Computed values

BiAlPoTe4 (space group I-4) was studied in HSE, where its calculated band gap equals 0.88 eV.